hexagonal LaNi2Zn3 (10-10) surface (space group P6/mmm), no spin / DFT-r2SCAN / surface formation energy 1.20 J/m2
tetragonal thorium orthosilicate (ThSiO4) (space group I41/a), (110) surface / DFT-r2SCAN / surface formation energy 1.24 J/m2
GaAl3Sb4 (space group Pmn21), (230) surface / r2SCAN+rVV10 / surface formation energy 0.67 J/m2
CsHfVO5 (space group Pna21), (100) surface / DFT-r2SCAN (remark: may be polar) / surface formation energy 0.82 J/m2
HgZn3S4 (space group Pmn21), (010) surface / DFT-r2SCAN / surface formation energy 0.38 J/m2
orthorhombic GaAl2Sb3 (010) surface (space group Pmn21) / r2SCAN+rVV10 / surface formation energy 0.67 J/m2
cubic thorium(IV) phosphide (Th3P4) (space group I-43d), (100) surface / DFT-r2SCAN / surface formation energy 1.32 J/m2
tetragonal Ti8ON4 (201) surface (space group P-4m2) / DFT-r2SCAN / surface formation energy 2.04 J/m2
Zn(OH)F (space group Pnma), (101) surface / DFT-r2SCAN / surface formation energy 0.56 J/m2
tetragonal LaOs2Ge2 (001) surface (space group I4/mmm) / DFT-r2SCAN / surface formation energy 1.17 J/m2
rhombohedral Lu2CuAl3 (11-20) surface (space group R-3m) / DFT-r2SCAN / surface formation energy 1.65 J/m2
tetragonal MgCdTe2 (102) surface (space group P-4m2) / r2SCAN+rVV10 / surface formation energy 0.57 J/m2